{"formula": "ordered Al₀.₆₂₅In₀.₁₂₅Ga₀.₂₅Sb₀.₂₅As₀.₇₅", "sg": "Pm", "case": "under uniaxial strain of +1% in the [010] direction", "xc": "PBEsol", "electron effective mass [m_e]": 0.07}